First-principles data

According to DD-PBE0 on HSE06 geometries, a Ca_Ga-Mn_Ga pair in wurtzite GaN [P63mc, No. 186] (charge 0, spin 3/2, about Cs symmetry, nucleus: Ga with 4 N at 1.94 to 2.03 Å, 3.15 Å from the atom with the most spin) (remark: the isotropic part lacks core polarization) has a gallium-69 contact hyperfine constant of 16.0 MHz and a b(⁶⁹Ga) (axial hf term, A∥ = a + 2b) of 0.95 MHz.